First-principles data

| formula | space group | method | calculated min. direct gap [eV] |
|---|---|---|---|
| MgInGaSnN₄ | #6 | PBE0 | 2.409 |